Simulation summary

WAlO3F3 in R3
functional: r²SCAN
E_hull (compound itself excluded from the hull): 60 meV/atom

cubic NiP2
functional: r2SCAN+rVV10
E_hull (compound itself excluded from the hull): 6 meV/atom
D(E_F): 0.06 per eV per atom

Pb2InTl in R-3m
functional: r²SCAN
E_hull (compound itself excluded from the hull): 10 meV/atom
D(E_F): 0.41 per eV per atom

SbSeI in C2/m
functional: r2SCAN+rVV10
E_hull (compound itself excluded from the hull): 26 meV/atom

In2Au2La in I4/mmm
functional: r²SCAN
E_hull (compound itself excluded from the hull): -9 meV/atom
D(E_F): 0.49 per eV per atom

LaReSi in P4/nmm
functional: r²SCAN
E_hull (compound itself excluded from the hull): 138 meV/atom
D(E_F): 0.83 per eV per atom

BeB2 in Cmcm
functional: r²SCAN
E_hull (compound itself excluded from the hull): -41 meV/atom
D(E_F): 0.08 per eV per atom

Sn3Sr in R3m
functional: r²SCAN
E_hull (compound itself excluded from the hull): 60 meV/atom

NbRh2B2 in P31
functional: r²SCAN
E_hull (compound itself excluded from the hull): -9 meV/atom
D(E_F): 0.45 per eV per atom

AlN3Cl2 in P-1
functional: r2SCAN+rVV10
E_hull (compound itself excluded from the hull): 294 meV/atom

WPb2O5 in Cc
functional: r²SCAN
E_hull (compound itself excluded from the hull): 16 meV/atom

Nb3Ba2CsO10 in P4/mmm
functional: r²SCAN
E_hull (compound itself excluded from the hull): -9 meV/atom

Ga2CuLiTe4 in I-4
functional: HSE06
E_hull (compound itself excluded from the hull): 6 meV/atom

ZrOF2·6H2O in P2/m
functional: r2SCAN+rVV10
E_hull (compound itself excluded from the hull): 34 meV/atom

Li2Na5P5O16 in Cc
functional: r2SCAN+rVV10
E_hull (compound itself excluded from the hull): 34 meV/atom

KBa2NbS4F2 in P-1
functional: r2SCAN+rVV10
E_hull (compound itself excluded from the hull): 66 meV/atom

GaBa2SbO6 in Fm-3m
functional: r²SCAN
E_hull (compound itself excluded from the hull): -7 meV/atom

Na2HgSiS4 in I-4
functional: r2SCAN+rVV10
E_hull (compound itself excluded from the hull): 35 meV/atom

Pb4HgTe5 in R-3m
functional: r2SCAN+rVV10
E_hull (compound itself excluded from the hull): 40 meV/atom

NbGaOCl5 in P-1
functional: r2SCAN+D4
E_hull (compound itself excluded from the hull): 47 meV/atom

SbB5As4O20 in I-4
functional: r2SCAN+rVV10
E_hull (compound itself excluded from the hull): 40 meV/atom
cohesive energy of the solid: 5.30 eV/atom

K3BP2 in C2/c
functional: r2SCAN+rVV10
E_hull (compound itself excluded from the hull): -90 meV/atom

GaCuPtPd in P4/nmm
functional: r²SCAN
E_hull (compound itself excluded from the hull): -5 meV/atom
D(E_F): 0.23 per eV per atom

ZrPbCl2 in P-3m1
functional: r2SCAN+rVV10
E_hull (compound itself excluded from the hull): 68 meV/atom
D(E_F): 0.21 per eV per atom

AcSbTe in P4/nmm
functional: rev-vdW-DF2
E_hull (compound itself excluded from the hull): 6 meV/atom
D(E_F): 0.22 per eV per atom

Li3(NH2)2Br in Immm
functional: HSE06+D3
E_hull (compound itself excluded from the hull): 46 meV/atom

AuBaLi8 in Amm2
functional: r2SCAN+rVV10
E_hull (compound itself excluded from the hull): 28 meV/atom
D(E_F): 0.48 per eV per atom

TcNa3O2N2 in Fmm2
functional: r2SCAN+rVV10
E_hull (compound itself excluded from the hull): 13 meV/atom

demicheleite-(Cl) (BiSCl) in Pnma
functional: r2SCAN+rVV10
E_hull (compound itself excluded from the hull): 28 meV/atom

CuDyOTe in P4/nmm
functional: r²SCAN
E_hull (compound itself excluded from the hull): 44 meV/atom

Zr3AsTe3 in P63/m
functional: r2SCAN+rVV10
E_hull (compound itself excluded from the hull): 16 meV/atom
D(E_F): 0.52 per eV per atom

Ti2W3Ni in P4/mmm
functional: r²SCAN
E_hull (compound itself excluded from the hull): 44 meV/atom
D(E_F): 0.62 per eV per atom